AlCoPt (C2/m) was studied in r2SCAN, where its total magnetic moment per atom equals 0.44 μB per atom.

Within r2SCAN, Ni$_3$Rh$_3$Fe (I4mm) (on the lattice of FeCo3Ni3) is found to have a total magnetic moment per atom of 0.88 μB per atom.

AlCo$_5$ (P4/mmm) was studied in LDA (VWN), where its total magnetic moment per atom equals 1.19 μB per atom.

PrSCl (P4/nmm) (+1.2% shear strain between [110] and [001]) was studied in r2SCAN, where its total magnetic moment per atom equals 0.67 μB per atom.

Within PBEsol, VSrF$_6$ (R-3m) (spins alternating (10-11) planes) is found to have a total magnetic moment per atom of 0.00 μB per atom.

Within mBEEF, FeScC$_2$ (P4/nmm) is found to have a total magnetic moment per atom of 0.39 μB per atom.

Within HSE06, Cd$_3$MnMg$_4$S$_4$Te$_4$ (Cm) (+4.5% uniaxial strain along [010]) is found to have a total magnetic moment per atom of 0.31 μB per atom.

ZnAlCo$_4$Fe$_2$ (P4/nmm) was studied in PBEsol, where its total magnetic moment per atom equals 1.17 μB per atom.

NbV2S5Se (P3m1) was studied in HSE06, where its total magnetic moment per atom equals 0.24 μB per atom.

Within WC, CrO (P42/mmc) (-1.6% biaxial strain in the (001) plane) is found to have a total magnetic moment per atom of 0.00 μB per atom.

Within r2SCAN, AlCo$_2$Nd$_2$ (Immm) (at 5 GPa) is found to have a total magnetic moment per atom of 1.26 μB per atom.

TiMoZrHfO$_8$ (P222) (+1.6% uniaxial strain along [010], other dimensions held) was studied in sX-LDA, where its total magnetic moment per atom equals 0.17 μB per atom.

Within r2SCAN, MoRuCoAl (Pmmm) (on the lattice of TaRuCoAl) is found to have a total magnetic moment per atom of 0.46 μB per atom.

AgCo (R-3m) (+1.6% biaxial strain in the (0001) plane) was studied in r2SCAN-L, where its total magnetic moment per atom equals 0.87 μB per atom.

Nb$_2$MnS$_4$Se$_2$ (P3m1) (spins ferromagnetic) was studied in r2SCAN+rVV10, where its total magnetic moment per atom equals 0.31 μB per atom.

Within r2SCAN, RuSrO$_3$ (Imma) (+2% biaxial strain in the (010) plane) is found to have a total magnetic moment per atom of 0.40 μB per atom. In experiments on unstrained RuSrO3 (perovskite), the saturation moment per atom is 0.32 μB (approximate, ground state).

MnPtHf (I4mm) was studied in PBEsol, where its total magnetic moment per atom equals 0.00 μB per atom.

Sr2V3O8 (C2/m) was studied in PBEsol, where its total magnetic moment per atom equals 0.23 μB per atom.

Within PBEsol, Bi$_2$FeIrO$_8$ (Cmmm) is found to have a total magnetic moment per atom of 0.27 μB per atom.

Within r2SCAN, Y2FeAu (P4/mmm) (-1.5% biaxial strain in the (001) plane) (remark: doubtful) is found to have a total magnetic moment per atom of 0.47 μB per atom.

Ge$_2$Cu$_3$ZnO$_6$ (P4mm) was studied in rev-vdW-DF2 (remark: doubtful), where its total magnetic moment per atom equals 0.02 μB per atom.

Within r2SCAN+rVV10, Co$_3$Rh (P-6m2) is found to have a total magnetic moment per atom of 1.49 μB per atom.

Within r2SCAN+rVV10, Au$_2$Cr (I4/mmm) (-1.2% uniaxial strain along [001]) is found to have a total magnetic moment per atom of 0.00 μB per atom.

Within r2SCAN, TbAgS2 (R-3m) is found to have a total magnetic moment per atom of 1.50 μB per atom.